Relaxed structures from a DFT study of an ordered monolayer of the thiol C7H8S (R-SH → RS* + H*, R = benzyl, H* on a surface anion) on bare GaN(10-10)

They can include metastable forms, forms that only their symmetry keeps from distorting, and reference structures, such as a clean host or a free molecule. Many lattices were held, and may come from another functional. Learned potentials proposed many of the starting structures, and made any amorphous part.

A slab (14 C, 24 Ga, 16 H, 24 N and 2 S atoms), relaxed in rev-vdW-DF2 with the first 24 atoms held:
80
Lattice="8.3763 4.5474 0 -2.4687 4.5474 0 0 0 36" pbc="T T F"
N 0.464 2.475 1
N 3.256 3.991 1
N 6.048 5.507 1
Ga 1.319 0.9 1.248
Ga 4.111 2.416 1.248
Ga 6.903 3.932 1.248
Ga -1.228 2.262 1.797
Ga 1.564 3.777 1.797
Ga 4.356 5.293 1.797
N -2.155 3.97 1.881
N 0.637 5.486 1.881
N 3.429 7.002 1.881
N -0.935 1.723 3.729
N 1.857 3.239 3.729
N 4.649 4.754 3.729
Ga -0.011 0.02 3.779
Ga 2.781 1.536 3.779
Ga 5.573 3.052 3.779
Ga 0.163 3.03 4.622
Ga 2.955 4.546 4.622
N -0.769 4.747 4.649
Ga 5.747 6.062 4.622
N 2.023 6.263 4.649
N 4.815 7.778 4.649
Ga 1.394 0.759 6.517
Ga 4.185 2.282 6.509
N 0.454 2.473 6.491
Ga 6.978 3.796 6.513
N 3.267 4.003 6.487
N 6.037 5.508 6.505
Ga 1.565 3.798 7.385
N 0.634 5.513 7.427
Ga 7.13 6.82 7.426
N 3.413 7.027 7.44
N 6.201 8.537 7.439
Ga 4.343 5.309 7.453
N 1.882 3.225 9.23
N -0.925 1.706 9.312
Ga 5.579 3.055 9.275
Ga -2.421 4.561 9.322
N 4.635 4.753 9.322
Ga 0.286 6.038 9.307
Ga 0.137 3.155 10.001
N -0.762 4.747 10.215
N 2.036 6.256 10.167
N 4.831 7.75 10.158
Ga 2.927 4.52 10.264
Ga 5.765 6.04 10.287
H 1.852 6.579 11.131
H 4.618 8.09 11.115
H 0.075 1.018 12.136
S 2.653 3.641 12.339
S 6.027 5.332 12.424
C -0.653 1.365 12.894
H -0.635 2.467 12.927
H 3.348 5.837 13.119
H 1.573 5.618 13.278
C 2.552 5.14 13.432
H 5.093 7.849 13.768
C -0.298 0.807 14.251
C 5.462 8.535 14.538
H 4.749 4.022 14.626
C 2.732 4.766 14.877
H 0.307 2.725 15.043
C 0.186 1.659 15.251
C 3.94 4.216 15.336
H 0.753 5.428 15.447
C 1.698 4.996 15.793
C 5.767 8.038 15.805
H 5.637 6.972 16.013
C 0.505 1.16 16.517
C 4.115 3.921 16.688
C -2.136 4.351 16.801
H 5.062 3.496 17.028
C 1.871 4.695 17.146
H 0.884 1.845 17.281
C 3.079 4.161 17.597
H -1.898 3.96 17.793
H 1.054 4.886 17.848
H 3.217 3.93 18.656

A slab (14 C, 24 Ga, 16 H, 24 N and 2 S atoms), relaxed in rev-vdW-DF2 with the first 24 atoms held:
80
Lattice="8.3763 4.5474 0 -2.4687 4.5474 0 0 0 36" pbc="T T F"
N 0.464 2.475 1
N 3.256 3.991 1
N 6.048 5.507 1
Ga 1.319 0.9 1.248
Ga 4.111 2.416 1.248
Ga 6.903 3.932 1.248
Ga -1.228 2.262 1.797
Ga 1.564 3.777 1.797
Ga 4.356 5.293 1.797
N -2.155 3.97 1.881
N 0.637 5.486 1.881
N 3.429 7.002 1.881
N -0.935 1.723 3.729
N 1.857 3.239 3.729
N 4.649 4.754 3.729
Ga -0.011 0.02 3.779
Ga 2.781 1.536 3.779
Ga 5.573 3.052 3.779
Ga 0.163 3.03 4.622
Ga 2.955 4.546 4.622
N -0.769 4.747 4.649
Ga 5.747 6.062 4.622
N 2.023 6.263 4.649
N 4.815 7.778 4.649
Ga 1.402 0.769 6.521
Ga 4.177 2.271 6.515
N 0.46 2.483 6.525
Ga 6.978 3.8 6.503
N 3.231 3.979 6.482
N 6.067 5.52 6.474
Ga 4.348 5.306 7.347
N -2.169 3.994 7.449
Ga 7.135 6.819 7.446
N 3.43 7.023 7.4
Ga 1.558 3.797 7.474
N 0.616 5.511 7.459
N 4.672 4.731 9.145
Ga 0.002 0.02 9.278
N 7.411 6.254 9.342
Ga 3.059 7.543 9.265
N 1.876 3.242 9.374
Ga 0.39 6.096 9.352
N -0.756 4.734 10.18
Ga 3.002 4.663 10.151
Ga 5.666 6.021 10.192
N 2.048 6.272 10.223
N 4.818 7.77 10.16
Ga 0.159 3.012 10.289
H -0.938 5.073 11.142
H 4.637 8.057 11.133
S 4.688 4.906 12.086
S 0.214 2.25 12.425
H 3.385 6.902 12.547
H 1.479 4.326 12.612
C 3.87 6.146 13.181
C 0.872 3.734 13.321
H 7.294 4.166 13.314
H 3.327 2.502 13.359
H 0.017 4.355 13.631
H 3.07 5.548 13.647
C 4.736 6.755 14.245
C 5.114 8.103 14.175
C 2.944 2.709 14.366
C 1.691 3.326 14.514
H 0.153 0.673 15.169
C 5.8 8.707 15.231
H 4.811 4.952 15.438
C 5.093 6.007 15.377
H 2.207 6.446 15.379
C 3.695 2.365 15.49
C 1.208 3.573 15.805
H 0.24 4.061 15.921
C 5.783 6.607 16.43
C 6.122 7.961 16.366
C 3.202 2.613 16.775
C 1.954 3.216 16.931
H -1.74 3.889 17.206
H 6.051 6.013 17.308
H 3.794 2.329 17.649
H 1.559 3.419 17.93

A slab (14 C, 24 Ga, 16 H, 24 N and 2 S atoms), relaxed in rev-vdW-DF2 with the first 24 atoms held:
80
Lattice="-8.053 1.5158 0 -0.3234 -6.0632 0 0 0 36" pbc="T T F"
N -2.652 -5.104 1
N -7.912 -2.072 1
N -5.12 -0.557 1
Ga -7.057 -3.647 1.248
Ga -4.265 -2.131 1.248
Ga -1.473 -0.616 1.248
Ga -1.551 -3.802 1.797
Ga -6.812 -0.77 1.797
Ga -4.02 0.746 1.797
N -5.271 -3.609 1.881
N -2.479 -2.093 1.881
N -7.74 0.939 1.881
N -1.259 -4.341 3.729
N -6.519 -1.309 3.729
N -3.727 0.207 3.729
Ga -0.334 -6.043 3.779
Ga -5.595 -3.012 3.779
Ga -2.803 -1.496 3.779
Ga -2.953 -4.549 4.622
N -6.677 -4.348 4.649
N -3.885 -2.832 4.649
Ga -8.214 -1.517 4.622
N -1.093 -1.316 4.649
Ga -5.422 -0.001 4.622
N -2.638 -5.098 6.475
Ga -6.987 -3.779 6.514
Ga -4.191 -2.266 6.513
N -7.914 -2.062 6.523
Ga -1.397 -0.756 6.509
N -5.14 -0.558 6.485
Ga -4.355 -5.291 7.361
Ga -1.565 -3.794 7.444
N -5.298 -3.575 7.432
N -2.476 -2.078 7.415
Ga -6.813 -0.756 7.466
N -7.752 0.962 7.455
N -3.7 0.185 9.149
Ga -0.336 -6.053 9.29
N -1.281 -4.361 9.339
Ga -5.532 -2.991 9.317
Ga -2.829 -1.55 9.276
N -6.505 -1.289 9.381
Ga -3.076 -4.494 10.158
N -6.659 -4.37 10.176
N -3.883 -2.806 10.203
N -1.089 -1.331 10.18
Ga -5.307 0.034 10.203
Ga -0.178 -3.064 10.289
H -6.841 -4.007 11.128
H -1.305 -1.044 11.146
S -3.787 0.354 12.101
H -4.704 -3.4 12.466
S -8.178 -2.23 12.459
H -7.054 -0.071 12.515
H -5.942 -1.404 12.946
C -4.795 -4.302 13.093
C -6.953 -0.996 13.108
H -5.86 -4.531 13.258
H -3.161 -2.267 13.835
H -7.953 1.311 14.164
C -4.076 -4.142 14.401
C -3.279 -3.013 14.628
C -7.157 -0.667 14.559
C -7.66 0.587 14.934
H -4.509 0.076 15.25
H -6.391 -2.562 15.276
C -4.214 -5.1 15.417
C -6.791 -1.582 15.556
C -2.64 -2.834 15.857
H -2.022 -1.95 16.022
C -7.776 0.931 16.283
H -0.435 -5.663 16.556
C -3.572 -4.925 16.642
C -2.785 -3.789 16.864
C -6.916 -1.243 16.903
C -7.401 0.017 17.27
H -3.367 0.386 17.425
H -6.616 -1.963 17.67
H -2.28 -3.65 17.824
H -7.487 0.285 18.326

A slab (7 C, 16 Ga, 8 H, 16 N and 1 S atoms), relaxed in rev-vdW-DF2 with the first 16 atoms held:
48
Lattice="5.5842 3.0316 0 -2.4687 4.5474 0 0 0 36" pbc="T T F"
N 0.464 2.475 1
N 3.256 3.991 1
Ga 1.319 0.9 1.248
Ga 4.111 2.416 1.248
Ga -1.228 2.262 1.797
Ga 1.564 3.777 1.797
N -2.155 3.97 1.881
N 0.637 5.486 1.881
N -0.935 1.723 3.729
N 1.857 3.239 3.729
Ga -0.011 0.02 3.779
Ga 2.781 1.536 3.779
Ga 0.163 3.03 4.622
Ga 2.955 4.546 4.622
N -0.769 4.747 4.649
N 2.023 6.263 4.649
Ga 1.394 0.762 6.512
Ga 4.187 2.276 6.519
N 0.465 2.477 6.489
N 3.251 3.994 6.501
Ga -1.227 2.286 7.407
Ga 1.541 3.792 7.417
N -2.161 3.998 7.434
N 0.615 5.509 7.435
Ga 2.823 1.535 9.317
N -0.911 1.712 9.278
N 1.842 3.218 9.302
Ga 3.087 7.557 9.318
Ga 2.896 4.667 9.957
N -0.757 4.735 10.163
N 2.023 6.261 10.198
Ga 0.15 3.014 10.288
H -0.939 5.063 11.128
H 3.3 2.559 12.237
S 0.272 2.338 12.426
H 1.243 4.592 12.472
C 1.054 3.815 13.233
C 3.394 2.845 13.29
H 2.937 6.621 13.414
H 0.314 4.235 13.931
C 4.586 2.558 13.954
C 2.328 3.464 13.957
C 4.729 2.889 15.305
C 2.478 3.786 15.311
H 1.656 4.276 15.84
H 3.191 7.209 15.829
C 3.672 3.504 15.98
H 3.776 3.766 17.036

A slab (7 C, 16 Ga, 8 H, 16 N and 1 S atoms), relaxed in rev-vdW-DF2 with the first 16 atoms held:
48
Lattice="5.5842 3.0316 0 -2.4687 4.5474 0 0 0 36" pbc="T T F"
N 0.464 2.475 1
N 3.256 3.991 1
Ga 1.319 0.9 1.248
Ga 4.111 2.416 1.248
Ga -1.228 2.262 1.797
Ga 1.564 3.777 1.797
N -2.155 3.97 1.881
N 0.637 5.486 1.881
N -0.935 1.723 3.729
N 1.857 3.239 3.729
Ga -0.011 0.02 3.779
Ga 2.781 1.536 3.779
Ga 0.163 3.03 4.622
Ga 2.955 4.546 4.622
N -0.769 4.747 4.649
N 2.023 6.263 4.649
Ga 1.383 0.761 6.513
Ga 4.197 2.279 6.518
N 0.438 2.467 6.491
N 3.281 4.007 6.496
Ga 1.556 3.793 7.355
N 0.62 5.499 7.403
Ga -1.235 2.283 7.477
N -2.164 4.004 7.468
N 1.872 3.216 9.157
Ga 0.378 6.087 9.265
N -0.925 1.719 9.431
Ga 3.058 7.54 9.358
Ga 0.247 3.079 10.19
Ga 2.836 4.584 10.178
N -0.758 4.74 10.174
N 1.995 6.255 10.224
H -0.897 5.051 11.146
S 1.766 3.322 12.102
H 0.629 5.422 12.519
H 4.581 2.583 12.896
C 1.077 4.657 13.168
H 0.294 4.186 13.779
C 2.541 6.611 13.758
C 2.134 5.294 14.026
H 0.625 0.709 14.393
C -2.124 4.217 14.593
C 2.695 4.616 15.117
H 2.398 3.582 15.32
C -1.575 3.537 15.683
C 3.631 5.246 15.937
H -0.852 4.035 16.335
H 4.064 4.705 16.781

A slab (7 C, 16 Ga, 8 H, 16 N and 1 S atoms), relaxed in rev-vdW-DF2 with the first 16 atoms held:
48
Lattice="0.3234 6.0632 0 -5.2608 3.0316 0 0 0 36" pbc="T T F"
N -4.797 5.507 1
N -2.005 7.022 1
Ga -3.942 3.932 1.248
Ga -1.15 5.448 1.248
Ga -1.228 2.262 1.797
Ga -3.697 6.809 1.797
N -2.155 3.97 1.881
N -4.624 8.518 1.881
N -0.935 1.723 3.729
N -3.404 6.27 3.729
Ga -0.011 0.02 3.779
Ga -2.48 4.567 3.779
N -3.561 3.231 4.649
N -0.769 4.747 4.649
Ga -5.098 6.062 4.622
Ga -2.306 7.578 4.622
Ga -3.865 3.789 6.519
Ga -1.08 5.314 6.512
N -4.809 5.499 6.491
N -1.997 7.037 6.494
N -2.15 3.981 7.427
Ga -3.715 6.836 7.374
N -4.657 8.553 7.447
Ga -1.228 2.27 7.458
N -3.386 6.244 9.168
Ga -5.222 3.062 9.339
Ga -2.505 4.507 9.286
N -0.931 1.725 9.418
N -3.565 3.251 10.218
N -0.768 4.726 10.186
Ga -5.009 6.095 10.217
Ga -2.428 7.634 10.152
H -0.971 5.015 11.155
S -3.485 6.362 12.108
H -4.186 8.651 12.485
C -4.026 7.778 13.142
H -3.145 8.024 13.765
H -0.665 6.506 13.873
C 0.039 4.47 14.017
H -4.795 5.41 14.346
C -0.833 5.523 14.325
C -0.203 3.211 14.587
C -1.911 5.329 15.192
H -2.586 6.159 15.416
C -1.279 3.017 15.455
C -2.137 4.076 15.762
H -1.44 2.034 15.903
H -2.981 3.924 16.44

A slab (14 C, 40 Ga, 16 H, 40 N and 2 S atoms), relaxed in rev-vdW-DF2 with the first 40 atoms held:
112
Lattice="-2.1454 10.6106 0 -8.053 1.5158 0 0 0 36" pbc="T T F"
N -2.328 0.959 1
N -7.589 3.991 1
N -4.797 5.507 1
N -2.005 7.022 1
N -7.266 10.054 1
Ga -6.734 2.416 1.248
Ga -3.942 3.932 1.248
Ga -1.15 5.448 1.248
Ga -6.411 8.479 1.248
Ga -3.619 9.995 1.248
Ga -1.228 2.262 1.797
Ga -6.489 5.293 1.797
Ga -3.697 6.809 1.797
Ga -8.957 9.841 1.797
Ga -6.165 11.357 1.797
N -4.948 2.455 1.881
N -2.155 3.97 1.881
N -7.416 7.002 1.881
N -4.624 8.518 1.881
N -9.885 11.549 1.881
N -0.935 1.723 3.729
N -6.196 4.754 3.729
N -3.404 6.27 3.729
N -8.665 9.302 3.729
N -5.873 10.818 3.729
Ga -0.011 0.02 3.779
Ga -5.272 3.052 3.779
Ga -2.48 4.567 3.779
Ga -7.74 7.599 3.779
Ga -4.948 9.115 3.779
Ga -2.63 1.514 4.622
N -6.354 1.715 4.649
N -3.561 3.231 4.649
Ga -7.89 4.546 4.622
Ga -5.098 6.062 4.622
N -8.822 6.263 4.649
Ga -2.306 7.578 4.622
N -6.03 7.778 4.649
N -3.238 9.294 4.649
Ga -7.567 10.609 4.622
N -2.323 0.971 6.502
Ga -6.653 2.271 6.522
Ga -3.87 3.79 6.521
N -7.595 3.984 6.495
N -4.801 5.512 6.501
Ga -9.123 6.824 6.51
N -2.003 7.024 6.489
Ga -6.334 8.337 6.519
Ga -3.548 9.862 6.511
N -7.268 10.057 6.505
Ga -4.027 0.781 7.401
Ga -1.228 2.285 7.437
N -4.965 2.482 7.44
N -2.157 3.998 7.421
Ga -6.513 5.297 7.413
Ga -3.698 6.838 7.405
N -7.433 7.022 7.433
N -4.632 8.55 7.437
Ga -8.98 9.853 7.414
N -9.91 11.567 7.434
Ga -8.023 1.528 9.307
N -0.925 1.709 9.329
Ga -2.499 4.528 9.289
N -6.225 4.728 9.291
N -3.381 6.27 9.281
Ga -7.688 7.581 9.319
Ga -4.964 9.06 9.324
N -8.664 9.271 9.295
N -5.839 10.798 9.311
Ga -5.26 3.035 9.381
Ga -5.169 6.166 9.943
Ga -7.63 10.726 9.959
Ga -2.7 1.659 10.067
N -8.812 6.238 10.145
N -6.36 1.703 10.195
N -3.572 3.277 10.191
N -6.026 7.77 10.216
N -3.223 9.265 10.159
Ga -7.888 4.521 10.311
Ga -2.293 7.551 10.269
H -8.99 6.585 11.105
H -3.399 9.554 11.132
H -3.57 5.216 11.947
H -7.499 1.885 12.214
S -1.916 6.938 12.429
H -4.588 2.025 12.537
H -2.189 2.659 12.507
S -7.576 4.266 12.548
C -3.832 1.262 12.746
C -2.469 1.615 12.668
H -4.329 6.651 12.72
C -3.46 5.972 12.753
C -8.036 2.538 12.929
C -1.46 0.681 12.961
H -7.399 10.285 13.147
C -6.344 10.568 13.072
C -5.344 9.624 13.346
C -3.995 9.982 13.305
H -3.229 9.233 13.533
H -5.626 8.599 13.6
H -7.602 2.331 13.924
H -1.346 4.68 13.974
C -3.434 5.239 14.072
H -5.533 5.602 14.446
C -2.28 4.596 14.536
C -4.622 5.115 14.806
C -2.318 3.832 15.704
H -1.41 3.331 16.048
C -4.659 4.351 15.973
C -3.507 3.702 16.424
H -5.593 4.262 16.533
H -3.535 3.103 17.336

A slab (14 C, 40 Ga, 16 H, 40 N and 2 S atoms), relaxed in rev-vdW-DF2 with the first 40 atoms held:
112
Lattice="-2.1454 10.6106 0 -8.053 1.5158 0 0 0 36" pbc="T T F"
N -2.328 0.959 1
N -7.589 3.991 1
N -4.797 5.507 1
N -2.005 7.022 1
N -7.266 10.054 1
Ga -6.734 2.416 1.248
Ga -3.942 3.932 1.248
Ga -1.15 5.448 1.248
Ga -6.411 8.479 1.248
Ga -3.619 9.995 1.248
Ga -1.228 2.262 1.797
Ga -6.489 5.293 1.797
Ga -3.697 6.809 1.797
Ga -8.957 9.841 1.797
Ga -6.165 11.357 1.797
N -4.948 2.455 1.881
N -2.155 3.97 1.881
N -7.416 7.002 1.881
N -4.624 8.518 1.881
N -9.885 11.549 1.881
N -0.935 1.723 3.729
N -6.196 4.754 3.729
N -3.404 6.27 3.729
N -8.665 9.302 3.729
N -5.873 10.818 3.729
Ga -0.011 0.02 3.779
Ga -5.272 3.052 3.779
Ga -2.48 4.567 3.779
Ga -7.74 7.599 3.779
Ga -4.948 9.115 3.779
Ga -2.63 1.514 4.622
N -6.354 1.715 4.649
N -3.561 3.231 4.649
Ga -7.89 4.546 4.622
Ga -5.098 6.062 4.622
N -8.822 6.263 4.649
Ga -2.306 7.578 4.622
N -6.03 7.778 4.649
N -3.238 9.294 4.649
Ga -7.567 10.609 4.622
N -2.322 0.972 6.504
Ga -6.657 2.27 6.522
Ga -3.867 3.796 6.514
N -7.595 3.988 6.5
Ga -1.077 5.307 6.511
N -4.789 5.516 6.502
N -2.013 7.016 6.485
Ga -6.336 8.34 6.518
Ga -3.545 9.856 6.52
N -7.269 10.059 6.49
Ga -4.024 0.762 7.4
Ga -1.223 2.27 7.45
N -4.946 2.483 7.441
Ga -6.504 5.307 7.397
Ga -3.698 6.851 7.424
N -7.439 7.014 7.423
N -4.644 8.548 7.43
Ga -8.991 9.867 7.391
N -9.907 11.585 7.427
N -2.168 3.987 7.453
N -8.681 9.273 9.224
Ga -5.318 2.996 9.321
Ga -2.468 4.57 9.286
N -6.186 4.734 9.269
N -3.371 6.272 9.333
Ga -7.7 7.613 9.294
N -5.868 10.795 9.297
N -0.92 1.722 9.352
Ga -4.906 9.073 9.362
Ga -2.16 10.568 9.365
Ga -5.174 6.207 9.937
Ga -7.671 10.699 9.957
Ga -2.643 1.507 10.141
N -8.808 6.245 10.148
N -6.365 1.7 10.193
N -3.553 3.211 10.196
N -6.049 7.789 10.194
N -3.257 9.307 10.23
Ga -7.849 4.544 10.275
Ga -2.312 7.684 10.282
H -8.956 6.551 11.124
H -3.729 3.496 11.172
H -4.385 10.291 12.094
H -8.117 2.051 12.183
S -9.351 8.69 12.291
H -6.864 10.518 12.448
C -2.666 0.621 12.467
S -7.314 4.328 12.464
H -4.753 8.18 12.475
C -6.2 11.361 12.681
C -0.3 1.367 12.868
C -1.782 1.642 12.891
H -2.511 9.124 13.005
C -4.574 1.923 13.218
H -5.652 2.046 13.331
C -2.324 2.827 13.418
H -6.78 7.132 13.411
C -4.682 7.621 13.413
C -2.234 8.19 13.514
C -3.705 2.967 13.571
H -1.651 3.639 13.706
H -8.051 2.562 13.882
C -5.828 7.023 13.936
H -4.114 3.898 13.976
C -3.448 7.507 14.071
H -9.566 9.938 14.313
C -5.751 6.286 15.121
C -3.38 6.761 15.254
H -6.648 5.812 15.528
C -4.525 6.153 15.777
H -2.423 6.665 15.776
H -4.46 5.581 16.706

A slab (14 C, 40 Ga, 16 H, 40 N and 2 S atoms), relaxed in rev-vdW-DF2 with the first 40 atoms held:
112
Lattice="-2.1454 10.6106 0 -8.053 1.5158 0 0 0 36" pbc="T T F"
N -2.328 0.959 1
N -7.589 3.991 1
N -4.797 5.507 1
N -2.005 7.022 1
N -7.266 10.054 1
Ga -6.734 2.416 1.248
Ga -3.942 3.932 1.248
Ga -1.15 5.448 1.248
Ga -6.411 8.479 1.248
Ga -3.619 9.995 1.248
Ga -1.228 2.262 1.797
Ga -6.489 5.293 1.797
Ga -3.697 6.809 1.797
Ga -8.957 9.841 1.797
Ga -6.165 11.357 1.797
N -4.948 2.455 1.881
N -2.155 3.97 1.881
N -7.416 7.002 1.881
N -4.624 8.518 1.881
N -9.885 11.549 1.881
N -0.935 1.723 3.729
N -6.196 4.754 3.729
N -3.404 6.27 3.729
N -8.665 9.302 3.729
N -5.873 10.818 3.729
Ga -0.011 0.02 3.779
Ga -5.272 3.052 3.779
Ga -2.48 4.567 3.779
Ga -7.74 7.599 3.779
Ga -4.948 9.115 3.779
Ga -2.63 1.514 4.622
N -6.354 1.715 4.649
N -3.561 3.231 4.649
Ga -7.89 4.546 4.622
Ga -5.098 6.062 4.622
N -8.822 6.263 4.649
Ga -2.306 7.578 4.622
N -6.03 7.778 4.649
N -3.238 9.294 4.649
Ga -7.567 10.609 4.622
N -2.338 0.955 6.482
Ga -6.654 2.271 6.525
Ga -3.875 3.799 6.513
N -7.568 4.001 6.493
N -4.822 5.505 6.496
Ga -9.123 6.818 6.513
N -1.999 7.022 6.483
Ga -6.344 8.344 6.519
Ga -3.537 9.857 6.516
N -7.268 10.067 6.526
Ga -4.015 0.784 7.434
Ga -1.228 2.272 7.375
N -2.171 3.98 7.407
Ga -3.715 6.832 7.37
N -4.648 8.547 7.424
Ga -8.986 9.855 7.425
N -9.894 11.567 7.428
N -4.955 2.495 7.46
Ga -6.503 5.31 7.466
N -7.43 7.029 7.45
N -0.911 1.695 9.181
N -3.401 6.241 9.183
Ga -5.311 3.008 9.349
Ga -2.415 4.565 9.27
Ga -7.797 7.53 9.335
Ga -4.882 9.127 9.301
N -6.2 4.748 9.42
N -8.694 9.262 9.354
N -5.833 10.829 9.359
Ga -10.19 12.103 9.353
Ga -7.641 10.725 10
Ga -2.445 7.648 10.132
N -6.036 7.777 10.126
Ga -2.53 1.545 10.217
N -6.36 1.713 10.228
N -3.542 3.212 10.158
Ga -8.02 4.584 10.176
Ga -5.055 6.116 10.181
N -8.85 6.255 10.229
N -3.25 9.317 10.215
H -3.673 3.538 11.124
H -6.17 8.077 11.1
S -3.615 6.281 12.09
S -1.13 1.782 12.174
H -2.112 3.978 12.593
H -6.569 11.172 12.698
H -8.799 10.068 12.767
C -6.635 10.09 12.849
H -4.524 3.758 12.884
C -7.891 9.47 12.902
H -4.491 9.833 12.984
C -5.468 9.345 13.055
C -1.873 3.112 13.228
H -8.947 7.598 13.168
C -7.974 8.096 13.159
C -5.546 7.973 13.338
C -6.811 7.36 13.387
H -6.877 6.286 13.592
C -4.303 7.166 13.572
C -4.365 3.036 13.69
H -1.057 3.41 13.908
H -3.48 7.809 13.921
C -3.062 2.626 14.012
H -6.476 2.865 14.105
H -4.48 6.384 14.328
C -5.469 2.556 14.4
C -2.892 1.736 15.084
H -1.883 1.403 15.346
C -5.283 1.669 15.461
C -3.989 1.266 15.805
H -6.141 1.287 16.017
H -5.981 11.183 16.634
